Computed values

formula & symmetry & system & functional & remark & result \\
\hline
gas-phase reaction MoOF4 + cyclo[CH2SiH2CH2SiH2] → MoO(CH2SiH2CH2SiH2F)F3 & - & second reactant: a molecular model of a carbosilane ring of two Si; surface modeled: a low-k organosilicate & ωB97M-V//ωB97X-D3(BJ) & not checked against measurements & reaction enthalpy at 298 K -116.8 kJ/mol; Gibbs energy of reaction at 100 °C and 1 bar -60.0 kJ/mol; Gibbs energy of reaction at 200 °C and 1 bar -43.7 kJ/mol; Gibbs energy of reaction at 300 °C and 1 bar -27.4 kJ/mol; Gibbs energy of reaction at 400 °C and 1 bar -11.1 kJ/mol \\
the reaction Ta(NH3)Cl4* → TaCl4* + NH3* on N-terminated ε-TaN(10-11) & - & - & rev-vdW-DF2 & this method puts whole depositions too far uphill & reaction energy (each species adsorbed separately) -0.87 eV \\
zinc-blende GaP & F-43m & Si on Ga's site, charge +1, no free-carrier scattering, 1e20 defects/cm³ & PBEsol (partly with r2SCAN force constants) + T-matrix and Boltzmann transport & the same calculation in r2SCAN missed its lab check on dopants that give free carriers; the defect's scattering is probably a little low & lattice thermal conductivity at 300 K (with only the defect's force-constant change) 82.0 W/(m K) \\
bare Ru(0001) & - & reaction HfCp(OMe)3 → Hf(C5H5)(OMe)2* + OMe* (HfCp(OMe)3 = (cyclopentadienyl)trimethoxohafnium) at a full inhibitor layer of bis(dimethylamino)dimethylsilane (bound by SiMe2(NMe2)2 → SiC6H17N2* + ½ H2; 1.9 per nm²), 1.57 nm² cell & r2SCAN+rVV10 & not checked against measurements; the inhibitors move aside, over an unknown barrier & transition-state energy (relative to the separated reactants) 1.70 eV; activation barrier (from the adsorbed state) 2.48 eV; shift of the transition-state energy by the inhibitor (inhibited less uninhibited surface, each at its best site) 4.14 eV; reaction energy (from the separated reactants to the adsorbed products) 1.00 eV \\
reaction MgClBr(g) + e⁻ → MgCl⁺(g) + Br⁻(g) + e⁻ & - & - & r2SCAN-D4//ωB97X-D3(BJ) & not checked against measurements & thermochemical threshold energy at 0 K 8.55 eV \\
reaction CH3C* → CH2C* + H* on Si-terminated ZrSi2(021) (axes c < a < b) & - & - & rev-vdW-DF2 & this method missed its lab check & activation barrier from the adsorbed reactant 0.81 eV \\
InGaZnO4 & P2/m & Hf on In's site next to a vacancy of In, Ga and Zn ordered in rows, charge -1, spin 1/2, on the In site with 6 O at a mean 2.19 Å and the In site with 6 O at a mean 2.19 Å, about C1 symmetry, nucleus: In with 6 O at 2.10 to 2.26 Å, 2.23 Å from the atom with the most spin & DD-PBE0 on HSE06 geometries & - & quadrupole coupling eQVzz/h of ¹¹⁵In 161 MHz; net spin on the atom (in its Voronoi cell) -0.005 electrons \\
β-Si$_{3}$N$_{4}$ & - & P$_\text{Si}$–O$_\text{N}$ pair, in its lowest form at each charge & hybrid DFT (HSE06) & not checked against measurements & relaxation volume (charge -2, Fermi level at the valence band top) 5.3 Å³; relaxation volume (charge -2, Fermi level at the conduction band bottom) 0.9 Å³; slope of the formation energy with tensile biaxial strain in the (001) plane (charge -2, Fermi level at the valence band top) -83 meV/%; slope of the formation energy with tensile strain under uniaxial stress along [100] (charge -2, Fermi level at the valence band top, minimum over orientations) -42 meV/%; slope of the formation energy with tensile strain under uniaxial stress along [100] (charge -2, Fermi level at the valence band top, maximum over orientations) -4 meV/% \\
SiF$_{3}$ adsorbed on the Mo(321) surface & - & - & RPBE//rev-vdW-DF2 & the same calculation in rev-vdW-DF2 missed its lab check & formation energy (against HF(g), SiH4(g) and H2(g)) -4.21 eV \\
Pca2₁ Hf$_{0.5}$Zr$_{0.5}$O$_{2}$:N (3.12% anion-site substitution, 1.56% of O sites vacant for charge compensation) & - & stress-free, one quasi-random Hf16Zr16O61N2 cell & DFT (LDA) & not checked against measurements & mean optical permittivity 5.42 \\
amorphous InZnO_x (In/Zn = 1/1) & - & In atom (bonded to 5 O; 3.98 Å from the defect) at interstitial H (charge +1; as a hydroxyl; nearest metals Zn at 2.2 Å, Zn at 2.3 Å, In at 2.4 Å, Zn at 2.8 Å and In at 2.9 Å) & DFT (r2SCAN) & such values missed their lab check, which had only other elements; a learned potential made the glass & quadrupole coupling C_Q of ¹¹⁵In -299 MHz; field-gradient asymmetry η 0.30 \\
hydrogen-terminated AlN(0001) surface & - & reaction Al(CH3)3(g) + H* → Al(CH3)2* + CH4(g) (exchange with a surface group; the molecule's C atom bonds to the surface group's H atom, and the rest of the molecule stays on the surface) at a surface Al atom, H on three top atoms in four, 1.00 nm² cell & RPBE//r2SCAN+rVV10 & not checked against measurements; other bonds change too & reaction energy (from the separated reactants to the separated products) -1.20 eV; reaction energy (from the separated reactants to the adsorbed products, before desorption) -1.13 eV; desorption energy of the gaseous product -0.07 eV \\
Ti⁻ + Cl channel of DEA to gaseous TiCl & - & - & B2GP-PLYP-D3(BJ)//ωB97X-D3(BJ) & not checked against measurements & thermochemical threshold energy at 0 K 4.39 eV \\
HfO$_{2}$ on (001)-oriented Si & - & Si atom (bonded to 1 O at 1.67 Å, 2 Si at 2.39 to 2.45 Å and 1 Hf at 2.93 Å; 1.4 Å from the defect's centre; 0.2 Å into the Si from the interface) at an O vacancy (charge 0; 0.9 Å into the amorphous HfO2 from the interface) in a stack & PBEsol ΔSCF on HSE06 geometries & atoms' shifts narrowly missed their lab check; one small model of the interface; the frozen core made Si's shifts 12% too large in test molecules & core-level Si 2p binding-energy shift (relative to the mean line inside the Si without the defect) 0.19 eV; initial-state part of the Si 2p shift (relative to the mean line inside the Si without the defect) -0.04 eV; final-state (screening) part of the Si 2p shift (relative to the mean line inside the Si without the defect) 0.23 eV \\
TaNi$_{2}$Te$_{3}$ & P2$_{1}$/m & r2SCAN structure, axes b < a < c & LAK & without dispersion, so weakly bound layers or chains may lie too far apart & product ρλ of resistivity and mean free path (constant mean free path, from the conductivity's mean over directions) 45.0 ×10⁻¹⁶ Ω m² \\
beta-Ga$_{2}$O$_{3}$ & - & Ca$_\text{Ga}$–C$_\text{O}$ pair, charge 0, at a 6-fold site of Ga and a 3-fold site of O, C1 symmetry, local vibrational mode: the only one, mainly a stretch of O-C & HSE06 at r2SCAN's lattice & its lab check passed, but had no case like this & harmonic wavenumber 1047 cm-1 \\